Simulation summary

K$_2$NaInAs$_2$ (Ibam) was studied in r²SCAN and r²SCAN+rVV10, where its static k value equals 11.7.
Within r²SCAN and HSE06, AgCuPO4 (P21/c) is found to have a static k value of 9.4.
Within r²SCAN+U and HSE06, Y$_4$MgV$_3$O$_{12}$ (P$\bar{1}$) is found to have a static k value of 20.4.
TiV2O4 (Fd-3m) was studied in PBEsol+U, where its static k value equals 11.8.
Within r2SCAN meta-GGA, BaAu$_2$P$_4$ (Fddd) is found to have a static k value of 19.7.
Within r²SCAN and r²SCAN+rVV10, ordered BaTe$_{0.8}$Se$_{0.2}$ (Immm) is found to have a static k value of 11.8.
PbSb2O6-type CaSb$_2$O$_6$ was studied in r2SCAN meta-GGA, where its static k value equals 8.9.
Al$_2$O$_3$ (C2/m) was studied in r2SCAN meta-GGA, where its static k value equals 7.5. In the lab, Al2O3 (R-3c) shows a static permittivity of 9 (ceramic, 95% density).
Within r2SCAN meta-GGA, Pr$_2$O$_2$(CN$_2$) (P$\bar{3}$m1) is found to have a static k value of 11.2.
Within r²SCAN and HSE06, AgS2O6F2 (P21/c) is found to have a static k value of 5.5.
Within r²SCAN and HSE06, Ba$_3$CuPtO$_6$ (C2/c) is found to have a static k value of 12.7.
Within r2SCAN meta-GGA, LiSbS2 (C2/c) is found to have a static k value of 76.4.
Within r²SCAN+U and HSE06, BaDyFe$_4$O$_7$ (P1) is found to have a static k value of 18.9.
Within r2SCAN meta-GGA, NaBN$_2$H$_6$ (P2$_1$/c) is found to have a static k value of 4.4.
Within r2SCAN meta-GGA, CaIn$_2$F$_8$ (C2/m) is found to have a static k value of 7.4.
AgSO$_3$F (P2$_1$) was studied in r2SCAN meta-GGA, where its static k value equals 6.0.
Within r²SCAN and r²SCAN+rVV10, AuInS2 (Ibam) is found to have a static k value of 8.5.
Within r²SCAN+U and HSE06, Ni2PtF8 (C2/m) is found to have a static k value of 5.0.
Within r²SCAN+U and HSE06, AgCuCr$_2$O$_4$ (P$\bar{6}$m2) is found to have a static k value of 8.8.
Within r2SCAN meta-GGA, CrSi$_2$ (Fddd) is found to have a static k value of 62.3.
CaCuScTeSe$_2$ (Cmcm) was studied in r2SCAN meta-GGA, where its static k value equals 20.5.
Na$_2$Co(SeO$_4$)$_2$·2H$_2$O (P$\bar{1}$) was studied in r²SCAN+U and HSE06, where its static k value equals 7.2.
Within r2SCAN meta-GGA, LaBiAl$_2$O$_6$ (Imm2) is found to have a static k value of 55.2.
Within r²SCAN and r²SCAN+rVV10, Ag$_3$InGa$_2$Se$_6$ (I$\bar{4}$) is found to have a static k value of 10.7.
Ba$_3$ZnO$_4$ (R$\bar{3}$c) was studied in r2SCAN meta-GGA, where its static k value equals 23.0.
Within r²SCAN and r²SCAN+rVV10, PtS$_2$ (P6$_3$mc) is found to have a static k value of 13.5.
Mo$_3$Se$_4$S$_2$ (P3m1) was studied in r²SCAN and r²SCAN+rVV10, where its static k value equals 12.2.
K3ScSi2O7 (P63/mmc) was studied in r2SCAN meta-GGA, where its static k value equals 8.5.
Within r²SCAN+U and HSE06, scheelite-type YCrO$_4$ is found to have a static k value of 16.0.
Within r²SCAN and r²SCAN+rVV10, ordered Mg$_{0.5}$Cd$_{0.5}$Te (Amm2) is found to have a static k value of 8.5.
Within r²SCAN+U and HSE06, Na$_3$VF$_6$ (P2$_1$/c) is found to have a static k value of 6.9.
Within r2SCAN meta-GGA, Cu2MgSiS4 (I-42m) is found to have a static k value of 8.2.